Calculated properties

## m-HfO2, pair made of a magnesium-for-hafnium substitution and a nitrogen-for-oxygen substitution, charge 0, spin 1/2, on the O site with 3 Hf at a mean 2.08 Å, about C1 symmetry
DD-PBE0 on HSE06 geometries results
net spin on all the Hf atoms: 0.00 electrons
net spin on all the Mg atoms: 0.01 electrons
net spin on all the N atoms: 0.70 electrons
net spin on all the O atoms: 0.28 electrons